We ran ωB97M-V/C-PCM//B3LYP-D4 on the aqueous cleavage of the Si-O bond of SiF2-O in the ring SiF2O(SiH2O)3 (a cluster model of SiO2) by HF (3 additional explicit H₂O, etchant at 1 mol L⁻¹, associative reaction path) (remark: this method missed its lab check) and found that its Gibbs energy of the reactant complex relative to the separated reactants (25 °C) is 28.9 kJ/mol, its Gibbs energy of the first transition state relative to the separated reactants (Si-F forms and H transfer, 25 °C) is 33.3 kJ/mol, its Gibbs energy of the first intermediate relative to the separated reactants (adduct, 25 °C) is 20.9 kJ/mol, its Gibbs energy of the second transition state relative to the separated reactants (Si-O forms, 25 °C) is 59.0 kJ/mol, its Gibbs energy of the second intermediate relative to the separated reactants (adduct, 25 °C) is 48.8 kJ/mol and its Gibbs energy of the third intermediate relative to the separated reactants (adduct, 25 °C) is 35.8 kJ/mol.
We ran r²SCAN-D4/SMD//B3LYP-D4 on Ge-H oxidation of GeH(GeH3)2-H (Ge cluster model) by CH3COOOH(aq) (extra explicit H2O: 3, etchant: 1 mol/L, mechanism: one-step oxidation) (remark: this method missed its lab check) and found that its Gibbs energy of the reactant complex relative to the separated reactants (25 °C) is 20.9 kJ/mol, its Gibbs energy of the transition state relative to the separated reactants (Ge-O forms, H-O forms, Ge-H breaks, O-O breaks and 2 H transfers, 25 °C) is 64.0 kJ/mol and its Gibbs energy of the product complex relative to the separated reactants (25 °C) is -333.9 kJ/mol.
When hydrolysis of the Si–N bond in the silicon nitride cluster model Si(NH2)2F-NHSiH3 by water in aqueous solution (neat H₂O, associative path, 4 added explicit H₂O) is calculated with LC-ωPBE-D3(BJ)/SMD//B3LYP-D4 (remark: this method missed its lab check), the Gibbs energy of the reactant complex relative to the separated reactants (25 °C) is 20.3 kJ/mol, the Gibbs energy of the first transition state relative to the separated reactants (Si-O forms, 25 °C) is 39.3 kJ/mol, the Gibbs energy of the first intermediate relative to the separated reactants (adduct, 25 °C) is 32.4 kJ/mol, the Gibbs energy of the second intermediate relative to the separated reactants (adduct, 25 °C) is 53.9 kJ/mol, the Gibbs energy of the third intermediate relative to the separated reactants (adduct, 25 °C) is -22.8 kJ/mol and the Gibbs energy of the fourth transition state relative to the separated reactants (H transfer, 25 °C) is 27.8 kJ/mol.
We ran PBE0-D3(BJ)/SMD//B3LYP-D4 on the aqueous cleavage of the Ge-O bond of Ge(GeH3)3-OGeH3 (a cluster model of germanium's native oxide) by water (neat H₂O, direct path not via an adduct, 3 added explicit H₂O) (remark: this method missed its lab check) and found that its Gibbs energy of the reactant complex relative to the separated reactants (25 °C) is 6.9 kJ/mol, its Gibbs energy of the transition state relative to the separated reactants (Ge-O forms, Ge-O breaks and 4 H transfers, 25 °C) is 100.8 kJ/mol and its Gibbs energy of the product complex relative to the separated reactants (25 °C) is 16.1 kJ/mol.
We ran ωB97M-V/C-PCM//B3LYP-D4 on the oxidation of the Ge–Si bond in the SiGe cluster model GeH(GeH3)(SiH3)-SiH3 by HO2⁻ in water (explicit solvation by 3 extra waters, 1 molar etchant, oxidation in more than one elementary step) (remark: this method missed its lab check) and found that its Gibbs energy of the reactant complex relative to the separated reactants (25 °C) is 30.8 kJ/mol, its Gibbs energy of the first transition state relative to the separated reactants (Si-O forms, 25 °C) is 29.3 kJ/mol, its Gibbs energy of the first intermediate relative to the separated reactants (with the bond whole, 25 °C) is -5.3 kJ/mol, its Gibbs energy of the second intermediate relative to the separated reactants (with the bond broken and nothing in its place, 25 °C) is -4.9 kJ/mol, its Gibbs energy of the third transition state relative to the separated reactants (Ge-O forms and O-O breaks, 25 °C) is 34.4 kJ/mol and its Gibbs energy of the product complex relative to the separated reactants (25 °C) is -405.6 kJ/mol.
When the aqueous cleavage of the Si-O bond of SiH(SiH3)2-OH (a cluster model of silicon) by HF with H3O⁺ (3 more waters included explicitly, 1 mol dm⁻³ etchant with its components already associated, proceeds associatively) is calculated with r²SCAN-D4/SMD//B3LYP-D4 (remark: this method missed its lab check), the Gibbs energy of the reactant complex relative to the separated reactants (25 °C) is 25.6 kJ/mol, the Gibbs energy of the first transition state relative to the separated reactants (Si-F forms and 3 H transfers, 25 °C) is 44.5 kJ/mol, the Gibbs energy of the intermediate relative to the separated reactants (adduct, 25 °C) is 30.1 kJ/mol and the Gibbs energy of the product complex relative to the separated reactants (25 °C) is 11.7 kJ/mol.
When the aqueous cleavage of the Al-N bond of Al(OH)2(H2O)-NHAl(OH)2(H2O) (a cluster model of AlN) by acid hydrolysis with H3O⁺ (3 further explicit waters, etchant at 1 mol/L, hydrolysis) is calculated with r²SCAN-D4/SMD//B3LYP-D4 (remark: this method missed its lab check; includes the metal's uptake of water; the metal may hold too few waters; forms with a further bridge, which can be much lower, were left out), the Gibbs energy of the reactant complex relative to the separated reactants (25 °C) is -33.9 kJ/mol, the Gibbs energy of the transition state relative to the separated reactants (Al-N breaks, 25 °C) is 24.8 kJ/mol and the Gibbs energy of the product complex relative to the separated reactants (25 °C) is -70.4 kJ/mol.
We ran PBE0-D3(BJ)/SMD//B3LYP-D4 on the Si–H cleavage reaction of SiHF2-H with HF2⁻ in water (3 additional explicit H₂O, etchant at 1 mol L⁻¹, associative reaction path) (remark: this method missed its lab check) and found that its Gibbs energy of the reactant complex relative to the separated reactants (25 °C) is 32.2 kJ/mol, its Gibbs energy of the first intermediate relative to the separated reactants (adduct, 25 °C) is -5.0 kJ/mol, its Gibbs energy of the second intermediate relative to the separated reactants (adduct, 25 °C) is 26.6 kJ/mol, its Gibbs energy of the third transition state relative to the separated reactants (Si-H breaks and H transfer, 25 °C) is 32.7 kJ/mol and its Gibbs energy of the product complex relative to the separated reactants (25 °C) is -104.1 kJ/mol.
When the aqueous GeH(GeH3)2-H + OH⁻ reaction (Ge–H scission in a cluster model of Ge) (1 further explicit water, etchant at 1 mol/L, direct path with no adduct) is calculated with LC-ωPBE-D3(BJ)/SMD//B3LYP-D4 (remark: this method missed its lab check; with so few waters the separated reactants lie too high, so the etchant seems too reactive), the Gibbs energy of the reactant complex relative to the separated reactants (25 °C) is 25.8 kJ/mol, the Gibbs energy of the intermediate relative to the separated reactants (with the bond broken and a new group on the center, 25 °C) is 98.0 kJ/mol, the Gibbs energy of the second transition state relative to the separated reactants (H transfer, 25 °C) is 104.6 kJ/mol and the Gibbs energy of the product complex relative to the separated reactants (25 °C) is 27.2 kJ/mol.
We ran PBE0-D3(BJ)/SMD//B3LYP-D4 on the aqueous oxidation of the Si-H bond of Si(SiH3)3-H (a cluster model of silicon) by H2O2 with HCl (one-step oxidation mechanism, with 3 additional explicit waters, etchant as a preformed complex at 1 M) (remark: this method missed its lab check) and found that its Gibbs energy of the reactant complex relative to the separated reactants (25 °C) is 30.3 kJ/mol, its Gibbs energy of the transition state relative to the separated reactants (Si-O forms, H-O forms, Si-H breaks, O-O breaks and H transfer, 25 °C) is 117.2 kJ/mol and its Gibbs energy of the product complex relative to the separated reactants (25 °C) is -390.5 kJ/mol.
We ran PBE0-D3(BJ)/SMD//B3LYP-D4 on the reaction in which H2O2 in water oxidizes the germanium–silicon bond of the SiGe model cluster GeH(SiH3)(OH)-SiH3 (explicit solvation by 3 extra waters, 1 molar etchant, oxidation in more than one elementary step) (remark: this method missed its lab check) and found that its Gibbs energy of the reactant complex relative to the separated reactants (25 °C) is 14.9 kJ/mol, its Gibbs energy of the first transition state relative to the separated reactants (Si-O forms and 2 H transfers, 25 °C) is 74.5 kJ/mol, its Gibbs energy of the first intermediate relative to the separated reactants (with the bond whole, 25 °C) is 61.9 kJ/mol, its Gibbs energy of the second transition state relative to the separated reactants (Ge-Si breaks, 25 °C) is 85.4 kJ/mol, its Gibbs energy of the second intermediate relative to the separated reactants (with the bond broken and nothing in its place, 25 °C) is 59.2 kJ/mol and its Gibbs energy of the third transition state relative to the separated reactants (Ge-O forms and O-O breaks, 25 °C) is 87.4 kJ/mol.
We ran ωB97M-V/SMD//B3LYP-D4 on Si–O bond cleavage in Si(OH)3-OGa(OH)2(H2O) (gallium silicate cluster model) by H3PO4 in aqueous solution (3 additional explicit H₂O, etchant at 1 mol L⁻¹, associative reaction path) (remark: this method missed its lab check; includes the metal's uptake of water; the metal may hold too few waters; forms with a further bridge, which can be much lower, were left out) and found that its Gibbs energy of the reactant complex relative to the separated reactants (25 °C) is -21.5 kJ/mol, its Gibbs energy of the first transition state relative to the separated reactants (Si-O forms and 2 H transfers, 25 °C) is 44.4 kJ/mol, its Gibbs energy of the intermediate relative to the separated reactants (adduct, 25 °C) is 30.4 kJ/mol and its Gibbs energy of the product complex relative to the separated reactants (25 °C) is -2.0 kJ/mol.